## (100) beta-GaInO3 surface, 12.9 Å film
HSE06@PBE results
remark: doubtful: differences from other cells or methods may come from unequal k-meshes, smearings or other settings
calculated bandgap energy: 3.19 eV
experiment: bulk GaInO3 (β-Ga2O3 type, C2/m): band gap = 3.3 eV (approximate)

## (11-20) B2PSb surface (#156), 5.2 Å film
HSE03 results
calculated bandgap energy: 0.00 eV

## (100) Al3Ga2AsSb4 surface (#44), 4.3 Å film
DFT (PBE) results
calculated bandgap energy: 0.81 eV

## In4TeSeS2 (Pm), sheet, 1 layer
r2SCAN+D3(BJ) results
calculated bandgap energy: 1.62 eV

## LaC2, thin (001)-oriented layer, about 13 Å thick, with B for the outermost C
DFT (PBEsol) results
calculated bandgap energy: 0.00 eV

## Sb2Se3 (#62)
PBE+D3(BJ) results
remark: doubtful: the k-points may have missed a band edge, or a crossing of bands
calculated bandgap energy: 0.82 eV
experiment: band gap = 1.2 eV (orthorhombic, 0 K, approximate)

## CuYAsP (#129)
r2SCAN meta-GGA results
calculated bandgap energy: 0.00 eV

## In2O3 (#12)
HSE03 results
calculated bandgap energy: 1.85 eV
experiment: In2O3 (Ia-3): band gap = 2.7 eV

## GaInS2 (#186), isolated sheet, 1 layer
HSE06@PBE results
calculated bandgap energy: 2.86 eV

## ZnMg4S5 (#12)
DFT (PBE) results
calculated bandgap energy: 1.87 eV

## Zr2SrBaO6 (#225)
r2SCAN meta-GGA results
calculated bandgap energy: 3.79 eV

## (110) GaP surface, 5.8 Å film
WC results
calculated bandgap energy: 0.49 eV
experiment: bulk GaP (zinc-blende, F-43m): band gap = 2.3 eV (indirect)